DFT results

Within optPBE-vdW, a neutral Fe-on-Pt antisite in Mn2Fe3PtNi2 (space group Pm) (32-atom cell) is found to have a density of states within about 0.4 eV of the Fermi level of 1.180 states/eV per atom, a spin polarisation near the Fermi level of -26.72 %, a net spin moment of the cell of 67.21 μB and a largest spin moment on one atom of 3.241 μB.